Computed values

Compound	Symmetry	System	Method	Result
hexagonal SrPd3Cu2	P6/mmm	at: L	PBEsol, harmonic	lowest Γ-point optical phonon frequency (PBEsol, negative if imaginary) 65 1/cm; PBEsol wavenumber of the highest mode at q = 0 with no LO-TO correction 263 1/cm; lowest phonon frequency at cell-doubling q-points (PBEsol, negative if imaginary) -37 1/cm; largest imaginary phonon frequency from PBEsol (shown as negative, 0 if none) -37 1/cm; maximum phonon frequency (PBEsol) 285 1/cm; frequency of the softest phonon mode at L from DFT-PBEsol (negative for an unstable mode) -37 1/cm
tetragonal ScClF2	P4/mmm	-	PBEsol, harmonic	lowest Γ-point optical phonon frequency (PBEsol, negative if imaginary) 75 1/cm; PBEsol wavenumber of the highest mode at q = 0 with no LO-TO correction 440 1/cm; lowest phonon frequency at cell-doubling q-points (PBEsol, negative if imaginary) 14 1/cm; largest imaginary phonon frequency from PBEsol (shown as negative, 0 if none) 0 1/cm; maximum phonon frequency (PBEsol) 622 1/cm; centroid of the PBEsol phonon density of states 232 1/cm
cubic Co2P	Fm-3m	-	PBEsol, harmonic	lowest Γ-point optical phonon frequency (PBEsol, negative if imaginary) 310 1/cm; PBEsol wavenumber of the highest mode at q = 0 with no LO-TO correction 418 1/cm; lowest phonon frequency at cell-doubling q-points (PBEsol, negative if imaginary) 177 1/cm; largest imaginary phonon frequency from PBEsol (shown as negative, 0 if none) 0 1/cm; maximum phonon frequency (PBEsol) 443 1/cm; centroid of the PBEsol phonon density of states 290 1/cm
cubic NdN	Fm-3m	-	PBEsol, harmonic	lowest Γ-point optical phonon frequency (PBEsol, negative if imaginary) -100 1/cm; PBEsol wavenumber of the highest mode at q = 0 with no LO-TO correction -100 1/cm; lowest phonon frequency at cell-doubling q-points (PBEsol, negative if imaginary) 99 1/cm; largest imaginary phonon frequency from PBEsol (shown as negative, 0 if none) -100 1/cm; maximum phonon frequency (PBEsol) 518 1/cm
cubic Mg2OsH6	Fm-3m	element: H	PBEsol, harmonic	lowest Γ-point optical phonon frequency (PBEsol, negative if imaginary) 179 1/cm; PBEsol wavenumber of the highest mode at q = 0 with no LO-TO correction 2085 1/cm; lowest phonon frequency at cell-doubling q-points (PBEsol, negative if imaginary) 87 1/cm; largest imaginary phonon frequency from PBEsol (shown as negative, 0 if none) 0 1/cm; maximum phonon frequency (PBEsol) 2088 1/cm; centroid of the PBEsol phonon density of states 793 1/cm
hexagonal K6PdTe2	P-6	-	PBEsol, harmonic	lowest Γ-point optical phonon frequency (PBEsol, negative if imaginary) 16 1/cm; PBEsol wavenumber of the highest mode at q = 0 with no LO-TO correction 144 1/cm; lowest phonon frequency at cell-doubling q-points (PBEsol, negative if imaginary) 15 1/cm; largest imaginary phonon frequency from PBEsol (shown as negative, 0 if none) 0 1/cm; maximum phonon frequency (PBEsol) 147 1/cm; centroid of the PBEsol phonon density of states 83 1/cm
hexagonal BaIr2Al9	P6/mmm	element: Al	PBEsol, harmonic	lowest Γ-point optical phonon frequency (PBEsol, negative if imaginary) 34 1/cm; PBEsol wavenumber of the highest mode at q = 0 with no LO-TO correction 522 1/cm; lowest phonon frequency at cell-doubling q-points (PBEsol, negative if imaginary) 45 1/cm; largest imaginary phonon frequency from PBEsol (shown as negative, 0 if none) 0 1/cm; maximum phonon frequency (PBEsol) 538 1/cm; centroid of the PBEsol phonon density of states 214 1/cm
cubic HfB12	Fm-3m	-	PBEsol, harmonic	lowest Γ-point optical phonon frequency (PBEsol, negative if imaginary) 167 1/cm; PBEsol wavenumber of the highest mode at q = 0 with no LO-TO correction 1119 1/cm; lowest phonon frequency at cell-doubling q-points (PBEsol, negative if imaginary) 68 1/cm; largest imaginary phonon frequency from PBEsol (shown as negative, 0 if none) 0 1/cm; maximum phonon frequency (PBEsol) 1119 1/cm; centroid of the PBEsol phonon density of states 636 1/cm